Calculated properties

| Formula | Case | Functional | Remark | Result |
|---|---|---|---|---|
| baddeleyite (ZrO2) | (Sc_{Zr}–F_{O}) defect complex, charge +1, spin 1/2, on the O site with 3 Zr at a mean 2.09 Å, about C1 symmetry, nucleus: O with 3 Zr at 2.06 to 2.15 Å, 2.72 Å from the atom with the most spin | PBEsol on HSE06 geometries | - | Fermi contact hyperfine coupling a_iso of ¹⁷O -3.68 MHz; ¹⁷O dipolar hyperfine coupling T (A∥ = a_iso + 2T) -12.0 MHz; e²qQ/h for ¹⁷O 1.08 MHz; local spin population from Voronoi analysis 0.077 electrons |
| sapphire (Al2O3) | (H_{i}–Ca_{Al}) defect complex, charge +2, spin 1, about C1 symmetry, nucleus: O with 3 Al at 1.87 to 1.97 Å, 1 O at 2.14 Å and 1 Ca at 2.16 Å, 5.79 Å from the atom with the most spin | r2SCAN on HSE06 geometries | in a test radical the isotropic part was over 25% off the all-electron value | Fermi contact hyperfine coupling a_iso of ¹⁷O -40.8 MHz; ¹⁷O dipolar hyperfine coupling T (A∥ = a_iso + 2T) -35.1 MHz |
| m-HfO2 | (Zr_{Hf}–Lu_{Hf}) defect complex, charge +1, spin 1, about C1 symmetry, nucleus: O with 3 Hf at 2.04 to 2.17 Å, 2.61 Å from the atom with the most spin | DD-PBE0 on HSE06 geometries | - | Fermi contact hyperfine coupling a_iso of ¹⁷O -8.34 MHz; ¹⁷O dipolar hyperfine coupling T (A∥ = a_iso + 2T) -9.84 MHz; e²qQ/h for ¹⁷O -2.04 MHz; local spin population from Voronoi analysis 0.116 electrons |
| monoclinic Ga2O3 | (In_{Ga}–Fe_{Ga}) defect complex, charge +1, spin 2, on the Ga site with 6 O at a mean 2.00 Å and the Ga site with 6 O at a mean 2.00 Å, about C1 symmetry, nucleus: O with 1 Fe at 1.82 Å, 1 Ga at 1.89 Å and 1 In at 2.17 Å, 1.82 Å from the atom with the most spin | r2SCAN on HSE06 geometries | the ground state is unsure; in a test radical the isotropic part was over 25% off the all-electron value | Fermi contact hyperfine coupling a_iso of ¹⁷O -8.69 MHz; ¹⁷O dipolar hyperfine coupling T (A∥ = a_iso + 2T) 3.89 MHz |